DFT results

DFT-LDA run on tetragonal BaWO4, Ca_Ba, 1 out of 4 (remark: doubtful: it includes the strain energy of another functional's geometry) finished: substitution energy E_sub = 0.4 eV
MACE-MPA-0 (machine-learned potential) run on hcp Fe, Ge_Fe, 1 out of 36 finished: substitution energy E_sub = 0.2 eV
r²SCAN run on reidite (ZrSiO4) in I41/a, Sb_Zr, 1 out of 4 finished: substitution energy E_sub = 8.7 eV
HSE run on Zr3AlC2 MAX phase in P63/mmc, P substituting for C, 1 in 12 finished: substitution energy E_sub = 0.1 eV
PET-MAD-S 1.6+D3(BJ) (machine-learned potential) run on Cd3SeTe2 in P-4m2, S_Te (site 2 of 3), 1 out of 8 finished: substitution energy E_sub = -0.5 eV
GGA-PBEsol run on SnSb11 in P3m1, Bi substituting for Sn, 1 in 4 finished: substitution energy E_sub = 0.0 eV
PET-MAD-S 1.6+D3(BJ) (machine-learned potential) run on Ra2PbTeO6 in Fm-3m, In_Pb, 1 out of 4 finished: substitution energy E_sub = 0.0 eV
GGA-PBEsol run on Na3TaS4 in I-42m, Ru substituting for Ta, 1 in 5 finished: substitution energy E_sub = 4.3 eV